Simulation summary

rutile SnO<sub>2</sub> [P4<sub>2</sub>/mnm], In-In pair (In<sub>Sn</sub>–In<sub>Sn</sub>), charge +1, spin 3/2, about C1 symmetry, nucleus: Sn with 6 O at 2.01 to 2.16 Å, 5.17 Å from the atom with the most spin / r²SCAN on HSE06 geometries (remark: a lower, rearranged state exists; a state with opposed spins is lower; the ground state is unsure; the isotropic part lacks core polarization) / isotropic ¹¹⁹Sn hyperfine coupling constant A<sub>iso</sub> 44.3 MHz / anisotropic part (A∥ − a)/2 of the ¹¹⁹Sn hyperfine interaction 1.85 MHz